DFT results

Task: estimate the DFT-r2SCAN result for an O atom (bonded to 3 In and 1 Ga; 2.66 Å from the defect) at interstitial H (charge +1; as a hydroxyl; nearest metals Zn at 2.4 Å, In at 2.6 Å, In at 2.9 Å, In at 3.1 Å and Ga at 3.2 Å) in a-InGaZnO4 (low density, 5.24 g/cc) (remark: not checked against measurements; a learned potential made the glass; without the cell's charged background, about 0.2 eV higher per unit of positive charge; with the core hole its sign may differ).
Answer: initial-state oxygen 1s core-electron binding energy minus its mean value in the film without defects 0.30 eV and change in the atom's initial-state O 1s binding energy on introducing the defect 0.10 eV